When orthorhombic S1 Se2 Te1 Zn4 in Pmm2 is calculated with optB86b-vdW, the calculated smallest direct gap is 1.003 eV. We ran HSE12 on tetragonal Au1 Zn1 Zr2 in I4/mmm and found that its volume is 19 Å³/atom. When MgIr2ZnGa2 in P-3m1 is calculated with PET-MAD-S 1.6 (machine-learned potential), the formation energy is -0.4 eV/atom. When LaIn2NC2 in P-3m1 is calculated with PBEsol+SOC, the calculated band gap is 0.0 eV. We ran HSE06 on tetragonal ordered Mo₂Si₀.₂₅Ge₀.₇₅ in P422 and found that its lowest optical phonon at the zone centre (negative if imaginary) is 100.0 cm⁻¹. We ran r2SCAN on tetragonal Au1 Ca2 In1 in P4/mmm and found that its density of states within about 0.2 eV of the Fermi level is 0.582 states/eV per atom. When monoclinic Cu2 Ga2 Se3 Te1 in C2 is calculated with HSE06, the calculated band gap is 1.3 eV. We ran LDA on cubic Na1 O6 Rb1 Ta2 in Fm3̄m and found that its volume is 12 Å³/atom.